Computed values

Crystal  Symmetry  Method  Bulk elastic modulus [GPa]
CsBrF  I4/mmm, tetragonal  SevenNet-l3i5 (machine-learned potential)  13
Rb2LiCrBr6  P-3m1  PET-OMat-S+D3(BJ) (machine-learned potential)  15